First-principles data

crystal	case	theory	remark	result
β-Si₃N₄(0001) terminated with 6.0 NH₂/nm² and 6.0 NH/nm²	etch step (*N)2SiF2 + HF(g) → (*N)SiF3 + *NH (HF breaking the Si-N back bond; once the site has reacted with 1 HF; the site also has a dative bond to *NH2), 1.50 nm² surface cell	rev-vdW-DF2//r2SCAN+rVV10	r2SCAN+rVV10 missed its lab check on barriers; a higher saddle may lie on the way	intrinsic activation energy (relative to the adsorbed reactant) 1.18 eV; ETS relative to the separated reactants 0.33 eV; reverse activation energy 1.19 eV
Ge(111):H with one H per top Ge	etch step I2(g) → I (on its neighbour I) + I (on the site's own Ge), with the surface's Ge-I parted (the first reaction of I2 near the Ge-Ge back bond of (*Ge)GeI3; once the site has reacted with 2 HI), 1.25 nm² surface cell	HSE06-D3(BJ)//r2SCAN+rVV10 with a ωB97M-V cluster correction	r2SCAN+rVV10 missed its lab check on barriers; another bond may react more easily	intrinsic activation energy (relative to the adsorbed reactant) 1.22 eV; ETS relative to the separated reactants 0.60 eV
α-cristobalite SiO₂(101) at a single-silanol coverage of 4.9 groups/nm²	etch step (*NH)SiF(CH3)2 + HF(g) + H2O(g) → *NH2 + H2O(g) + SiF2(CH3)2(g) (HF breaking the last Si-N back bond, with H2O as the proton's relay), 1.63 nm² surface cell	HSE06-D3(BJ)//r2SCAN+rVV10 with a CCSD(T) cluster correction	r2SCAN+rVV10 missed its lab check on barriers; a higher saddle may lie on the way	energy barrier from the adsorbed reactants to the transition state 0.89 eV; ETS (relative to separated reactants) -0.30 eV; reverse barrier from the adsorbed products 1.10 eV; effective activation energy Ea,eff (largest rise from any state to any subsequent state, desorption included) 0.91 eV
(11-20) surface of α-AlF₃	ligand transfer F* + AlCl(CH3)2 → Cl* + AlF(CH3)2, which hands Cl to a top Al atom (originally bonded to 5 F), 1.39 nm² surface cell	rev-vdW-DF2//r2SCAN+rVV10	r2SCAN+rVV10 missed its lab check on barriers; a higher saddle may lie on the way; a lower path may exist	intrinsic activation energy (relative to the adsorbed reactant) 0.20 eV; ETS relative to the separated reactants -1.52 eV; reverse barrier from the adsorbed products 0.22 eV
hydroxylated bixbyite In₂O₃(111) with 3.4×10¹⁴ cm⁻² bridging OH groups	reaction OH* + N2H4 → NHNH2* + H2O (surface group's replacement), 1.78 nm² surface cell	ωB97M-V//r2SCAN+rVV10	not checked against measurements; the barrier may be largely the molecule's release from another site	activation barrier from the adsorbed state 0.87 eV; TS energy vs. separated reactants -0.50 eV; reverse barrier from the adsorbed products 0.46 eV; Ea,overall incl. desorption (largest energy increase from any state to a later one) 1.07 eV
otherwise hydrogen-terminated Si(110) surface	reaction GeCl4(g) → GeCl3* + Cl* (dissociative adsorption) at two top atoms that face each other across a trough (bare Si and bare Si), 1.25 nm² surface cell	rev-vdW-DF2//r2SCAN+rVV10	r2SCAN+rVV10 missed its lab check on barriers	activation barrier from the adsorbed state -0.09 eV; TS energy vs. separated reactants -0.47 eV; reverse activation energy 2.52 eV; energetic span of the reaction path (largest rise from any state to a later one) 0.00 eV
α-Al₂O₃(0001), hydroxylated, 15.3 bridging OH groups/nm²	reaction W(CO)6 → W(CO)5* + CO (neutral ligand's displacement), 1.37 nm² surface cell	ωB97M-V//r2SCAN+rVV10	not checked against measurements; a lower path may exist	activation barrier from the adsorbed state 1.56 eV; TS energy vs. separated reactants 1.08 eV; reverse barrier from the adsorbed products 0.81 eV; Ea,overall incl. desorption (largest energy increase from any state to a later one) 1.56 eV
InN(000-1) with adsorbed H	reaction CH3(g) + H* → CH4(g) (abstraction by a radical) at a surface N atom, H coverage of 3/4 monolayer, surface supercell of 1.30 nm²	HSE06-D3(BJ)//r2SCAN+rVV10	r2SCAN+rVV10 missed its lab check on barriers	activation barrier from the adsorbed state 0.50 eV; TS energy vs. separated reactants 0.24 eV; reverse barrier from the adsorbed products 0.42 eV
clean GaAs (110)	reaction AsH2C(CH3)3(g) → AsHC(CH3)3* + H* (dissociative adsorption; AsHC(CH3)3 goes to the Ga atom and H to the As atom) at two bonded surface atoms (bare Ga and bare As), 1.35 nm² surface cell	HSE06-D3(BJ)//r2SCAN+rVV10	r2SCAN+rVV10 missed its lab check on barriers	activation barrier from the adsorbed state 1.28 eV; TS energy vs. separated reactants 0.02 eV; reverse activation energy 1.08 eV
pristine monoclinic ZrO₂(001)	etch step Cl2(g) → Cl (on 1 O and 2 Zr) + Cl (on 1 Zr) (Cl2 breaking its Cl-Cl bond), 1.07 nm² surface cell	r2SCAN+rVV10	not checked against measurements; no saddle was found; the barrier from the intact adsorbed state is unknown; the molecule's bond ends only stretched, and its full parting wasn't followed; the surface is metastable, as it has a lower form	activation energy relative to the start of the reaction path 0.00 eV
otherwise bare GaP(110)	reaction PHC(CH3)3* → PH* + H* + CH2C(CH3)2(g) (β-hydride elimination; the group's β H atom goes to a surface P atom that is bonded to its site) at two bonded surface atoms (Ga-PHC(CH3)3 and P-H), 1.25 nm² surface cell	r2SCAN+rVV10	not checked against measurements	activation energy 2.59 eV; reverse barrier from the adsorbed products 1.34 eV
HfF₄ surface with (100) orientation	ligand transfer F* + Al(C2H5)3 → C2H5* + AlF(C2H5)2, which hands C2H5 to a top Hf atom (originally bonded to 6 F), 1.52 nm² surface cell	r2SCAN+rVV10	this method missed its lab check on barriers; a higher saddle may lie on the way	intrinsic activation energy (relative to the adsorbed reactant) 0.26 eV; ETS relative to the separated reactants -1.52 eV; reverse reaction barrier with an intermediate as the initial state 0.52 eV; Ea,overall (largest rise from any state to a later one, incl. desorption) 2.13 eV
chlorinated rutile TiO2(110), with 2.6 terminal Cl and 2.6 bridging Cl per nm²	etch step *TiCl2 + HCl(g) → *TiCl2-Cl + H (on 1 O), where Cl is shared with Ti (HCl splitting its H-Cl bond), at a site where one Ti atom starts bonded to O at 1.83, O at 1.84, O at 1.96, O at 2.01, Cl at 2.47, Cl at 2.50 Å, 1.15 nm² cell	HSE06-D3(BJ)//r2SCAN+rVV10	not checked against measurements; a higher saddle may lie on the way; includes the strain of a crowded layer; sensitive to the slab's thickness; the saddle covers only a later part of the step	intrinsic activation energy (relative to the adsorbed reactant) 1.36 eV; ETS relative to the separated reactants 0.67 eV; effective barrier, defined as the largest rise from any state to a later state 1.36 eV
Si₀.₅Ge₀.₅(100)-(2×1) surface, each dimer atom capped by one H	etch step Cl2(g) → Cl (on a further Ge) + Cl (on a further Si), with the surface's Si-Ge parted (the first reaction of Cl2 near the Si-Ge dimer bond of (*Ge)2(*GeH)SiH), near the site: one Ge atom starts bonded to H at 1.54, Si at 2.40, Si at 2.41, Si at 2.44 Å, 1.22 nm² cell	r2SCAN+rVV10	this method missed its lab check on barriers; another bond may react more easily; one random arrangement of the alloy	intrinsic activation energy (relative to the adsorbed reactant) 0.29 eV; ETS relative to the separated reactants 0.03 eV; reverse activation energy 3.31 eV; effective barrier, defined as the largest rise from any state to a later state 0.29 eV
CuCl(110)	ligand transfer Cl* + Si(CH3)3(NMe2) → NMe2* + SiCl(CH3)3, which hands NMe2 to a top Cu atom (originally bonded to 3 Cl), 1.60 nm² cell	r2SCAN+rVV10	this method missed its lab check on barriers; the whole slab distorted, so it may not be the real surface	intrinsic activation energy (relative to the adsorbed reactant) 2.10 eV; ETS relative to the separated reactants 1.11 eV; reverse barrier from the adsorbed products 0.83 eV
otherwise H-terminated diamond(001)-(2×1) surface	reaction CH3* + H* → CH4(g) (recombinative desorption) at the two atoms of one dimer (C-CH3 and C-H), 1.01 nm² surface cell	HSE06-D3(BJ)//r2SCAN+rVV10	r2SCAN+rVV10 missed its lab check on barriers; a higher saddle may lie on the way; the saddle covers only part of the step	activation energy 4.17 eV; reverse barrier from the adsorbed products 1.18 eV
clean W(110)	reaction F* + H* → HF (ligand's removal by adsorbed hydrogen; following HF → F* + H*), 1.13 nm² surface cell	RPBE//r2SCAN+rVV10	not checked against measurements	activation energy 1.55 eV; reverse barrier from the adsorbed products 0.13 eV; Ea,overall incl. desorption (largest energy increase from any state to a later one) 1.55 eV
clean InAs (110)	reaction Ga(C2H5)3(g) → Ga(C2H5)2* + C2H5* (dissociative adsorption; Ga(C2H5)2 goes to the As atom and C2H5 to the In atom) at two bonded surface atoms (bare In and bare As), 1.57 nm² surface cell	r2SCAN+rVV10	this method missed its lab check on barriers; a higher saddle may lie on the way; a lower path may exist	activation barrier from the adsorbed state 0.49 eV; TS energy vs. separated reactants -0.87 eV; reverse activation energy 0.51 eV; energetic span of the reaction path (largest rise from any state to a later one) 0.49 eV
bare AlN(000-1)-2×2 surface with Al adatoms	reaction HCl(g) → Cl* + H* (dissociative adsorption; Cl goes to the Al adatom and H to the N rest atom) at an adatom and the nearest rest atom (bare Al and bare N), 1.00 nm² surface cell	r2SCAN+rVV10	this method missed its lab check on barriers; no saddle was found	activation energy from the start of the reaction path 0.00 eV